First-principles data

With PET-OMAD-S (machine-learned potential), we obtain for BeCd2Se2Te (space group P3m1) an E_form of -0.50 eV per atom.
Experimentally, SnPt (P63/mmc) has a formation enthalpy of -117 kJ/mol, or -0.607 eV/atom (NiAs type, 298 K). With GGA-PBE, we obtain for NiAs-type SnPt an E_form of -0.57 eV per atom.
With WC, we obtain for orthorhombic Co2FeB (space group Pnma) (remark: doubtful: it includes the strain energy of another functional's geometry) an E_form of -0.23 eV per atom.
With GGA-PBEsol, we obtain for hexagonal WHfN2 (space group P-6m2) an E_form of -0.96 eV per atom.
With GGA-PBE, we obtain for orthorhombic NiPdGe2 (space group Pmc21) an E_form of -0.37 eV per atom.
Calculations on trigonal Mo3WSeTe7 (space group P3m1) with GGA-PBE (remark: doubtful: it includes the strain energy of another functional's geometry) yield an E_form of -0.19 eV per atom.
Calculations on tetragonal AuInO (space group P-42m) with r²SCAN yield an E_form of -0.23 eV per atom.
Calculations on rhombohedral ZrHfPb2O6 (space group R3m) with GGA-PBEsol yield an E_form of -2.62 eV per atom.
Calculations on rhombohedral FeBi2ScO6 (space group R3) with LAK (remark: doubtful: it includes the strain energy of another functional's geometry) yield an E_form of -2.11 eV per atom.
Calculations on trigonal TiSi3C4 (space group P3m1) with PET-OMat-S (machine-learned potential) yield an E_form of -0.16 eV per atom.
With vdW-DF-C09, we obtain for rhombohedral Al2TeSe (space group R3m) an E_form of -0.51 eV per atom.
With LDA, we obtain for GaAlNAs (space group R3m) an E_form of -0.39 eV per atom.
Measurements on TiZrO4 (Pbcn) find a formation enthalpy of -2024.1 kJ/mol (298 K). Calculations on TiZrO4 (space group P-4m2) with GGA-PBE yield an E_form of -3.12 eV per atom.
When RuSi (phase not stated) is measured, the formation enthalpy is -67 kJ/mol (298 K). Calculations on B20 RuSi with TPSS yield an E_form of -0.68 eV per atom.
With revTPSS, we obtain for cubic Zn4Te3Se (space group Pm-3m) (remark: doubtful: it includes the strain energy of another functional's geometry) an E_form of -0.19 eV per atom.
Calculations on RbCaI3 (space group Pnma) with revPBE (remark: doubtful: it includes the strain energy of another functional's geometry) yield an E_form of -1.78 eV per atom.
Calculations on CuSiSb2 (space group P4/mmm) with MACE-MPA-0 (machine-learned potential) yield an E_form of 0.42 eV per atom.
Calculations on AlRhCo2 (space group Pmmm) with GGA-PBEsol yield an E_form of -0.20 eV per atom.
With PET-OMAD-S (machine-learned potential), we obtain for tetragonal Cd5S3Se2 (space group I-4m2) an E_form of -0.60 eV per atom.
Calculations on orthorhombic Sn3Cs4S3 (space group Fmm2) with r²SCAN yield an E_form of -0.73 eV per atom.
With GGA-PBEsol, we obtain for orthorhombic NiCoFe2 (space group Pmmm) an E_form of 0.01 eV per atom.
Calculations on trigonal TaHfCN (space group P3m1) with MACE-MPA-0 (machine-learned potential) yield an E_form of -0.79 eV per atom.
Calculations on orthorhombic Co7Mn (space group Pmm2) with GGA-PBE (remark: doubtful) yield an E_form of 0.03 eV per atom.
Calculations on Cd2HgSe3 (space group P3m1) with GGA-PBE (remark: doubtful: it includes the strain energy of another functional's geometry) yield an E_form of -0.46 eV per atom.
Calculations on orthorhombic Ti2ScKO6 (space group Amm2) with r²SCAN yield an E_form of -3.20 eV per atom.
Calculations on rhombohedral AlGa2InO6 (space group R3) with LDA yield an E_form of -2.45 eV per atom.
Calculations on monoclinic SnGeSi2O8 (space group C2) with PBE+D3(BJ) yield an E_form of -1.98 eV per atom.
Calculations on monoclinic SnSiO4 (space group C2/m) with MACE-MPA-0 (machine-learned potential) yield an E_form of -2.18 eV per atom.
With GGA-PBE, we obtain for Ba2TiRuO6 (space group Amm2) an E_form of -2.42 eV per atom.
With rSCAN, we obtain for rhombohedral WSnLi2Te6 (space group R3) (remark: doubtful: it includes the strain energy of another functional's geometry) an E_form of -0.25 eV per atom.
Calculations on ScHfC2 (space group R-3m) with GGA-PBEsol yield an E_form of -0.65 eV per atom.
Calculations on trigonal NbSiCSn (space group P3m1) with LDA yield an E_form of 0.48 eV per atom.